Calculated properties

2H-MoTe$_2$ (P63/mmc) with a substitutional Hf_Mo density of 5.4×10²⁰ cm⁻³ (4.17% of the Mo sublattice) (layered bulk, q = 0 dopants in a periodic supercell, cell fixed at the host r2SCAN+rVV10 lattice, dopant site mm2, spin-orbit coupling not included) was studied in TASK on r²SCAN+rVV10 geometries (remark: not checked against measurements; another form is close in energy, and other methods may prefer it), where its shift on doping of the fourth-lowest level into which the valence band edge splits (minority spin) equals 0.358 eV and its spectral weight of the fourth-lowest level into which the valence band edge splits (minority spin) equals 32 %.
crystalline SiGe (F-43m) containing 6.25 O_Si impurities per hundred Si sites (1.5×10²¹ cm⁻³) (ordered alloy, periodic array of neutral dopants, at the undoped r2SCAN lattice, site symmetry mm2, no spin-orbit coupling) was studied in TASK on r²SCAN geometries (remark: not checked against measurements; the host is distorted throughout the cell; another form is close in energy, and other methods may prefer it), where its shift on doping of the fourth-lowest level into which the valence band edge splits equals 0.866 eV and its spectral weight of the fourth-lowest level into which the valence band edge splits equals 15 %.